Ru thermal ALD process Ru(EtCp)2/H2O on Ru(0001), doses: 10 Pa for 2 s then 100 Pa for 10 s, with 5 s purges
functional: a mean-field microkinetic model on rev-vdW-DF2 (worse than guessing on published processes)
remark: this model missed its lab check; the model has no sink for the precursor's carbon, so any that stays limits growth; self-limited growth
net growth per cycle (GPC) of Ru at 400 °C: 1.6 atoms/nm²